HSE06 gives a (010)-oriented surface of triclinic ordered CuIn$_{0.5}$Al$_{0.5}$Se$_{1.5}$S$_{0.5}$ (space group P1) (Cu-terminated, with Se beneath, from the bulk band edges) a CBM depth below vacuum of 4.2 eV.